DFT results

Mg₂ZnSi₃N₆ (Cm, #8) | PBE+D3 (remark: doubtful: it includes the strain energy of another functional's geometry) | mixing energy relative to ZnSiN₂ and MgSiN₂ in the R3m structure -8.792 meV/atom